crystal; symmetry; case; functional; remark; result
wurtzite CdTe; P6_3mc, No. 186; sulfur-on-tellurium substitution (S_Te), sublattice concentration 1/18; PET-OMat-S+D3(BJ) (machine-learned potential); -; substitution energy -0.5 eV
orthorhombic ordered YSc1.5In1.5N4; Cmm2, No. 35; carbon-on-nitrogen substitution (C_N) (next to 1 In, 3 Sc and 2 Y), sublattice concentration 1/16; r2SCAN meta-GGA; -; "net spin moment of the cell 1 μB; largest spin moment on one atom 0.544 μB"
Ga3Al3PAs5; P1; S substituting for As (site 2 of 5), 1 in 10; DFT (PBEsol); doubtful; substitution energy 0.0 eV
monoclinic YInAl6N8; Pm, No. 6; neutral aluminum-site vacancy (V_Al) (site 2 of 6), 32 atoms per supercell; r2SCAN meta-GGA; -; "mean outward shift of the defect site's first shell of neighbours 0.262 Å; largest shift of a host atom 0.304 Å"
rhombohedral Rb3Na2AuSb2; R-3m, No. 166; silicon-on-antimony substitution (Si_Sb), sublattice concentration 1/8; r2SCAN meta-GGA; -; "net spin moment of the cell 1 μB; largest spin moment on one atom 0.220 μB"
rhombohedral YPt2Pd3; R-3m, No. 166; (0001) slab, 7.0 Å thick; DFT (PBEsol); doubtful; density of states within about 0.2 eV of the Fermi level 1.035 states/eV per atom
orthorhombic RhIn2S4; Imma, No. 74; neutral indium self-interstitial (In_i), 28-atom cell, chemical potentials of the pure elements; r2SCAN meta-GGA; -; formation energy 0.8 eV
monoclinic Au4Cu5Zn; C2/m, No. 12; -; DFT (PBEsol); -; lowest optical phonon at the zone centre (negative if imaginary) 55.96 cm⁻¹
tetragonal Sc4PdGa3; P4/mmm, No. 123; neutral scandium-site vacancy (V_Sc) (14-fold site), 32 atoms per supercell; HSE03; -; density of states within about 0.4 eV of the Fermi level 0.449 states/eV per atom
tetragonal SrPt2CuGa; I-4m2, No. 119; -; SevenNet-0 (machine-learned potential); -; formation energy -0.6 eV per atom
Sn2Se3Te; Pm; neutral Se-on-Te antisite, 24-atom cell; r2SCAN+D3(BJ); -; "mean outward shift of the defect site's first shell of neighbours -0.025 Å; largest shift of a host atom 0.046 Å"
SrPd2P4; I4/mmm; -; DFT (PBEsol); -; "elastic constant C33 153.6 GPa; elastic constant C44 27.80 GPa; Poisson's ratio (Hill average) 0.348; longitudinal speed of sound in a polycrystal 5.363 km/s; transverse speed of sound in a polycrystal 2.586 km/s; elastic Debye temperature 324.6 K"
monoclinic KZrSe2F; P2_1/m, No. 11; -; HISS; doubtful; hole mass (harmonic mean over directions) 0.440 m_e
UAsS; I4/mmm; neutral As vacancy, 30-atom cell; DFT (PBEsol); -; "mean outward shift of the defect site's first shell of neighbours -0.063 Å; largest shift of a host atom 0.171 Å"
orthorhombic ordered In0.5Ga0.5As0.5Sb0.5; Pmn2_1, No. 31; neutral arsenic-site vacancy (V_As), 32-atom cell, chemical potentials of the pure elements; PET-OMAD-S (machine-learned potential); -; formation energy 2.3 eV
hexagonal CdB2; P6/mmm, No. 191; -; OFR2; -; density of states within about 0.4 eV of the Fermi level 0.242 states/eV per atom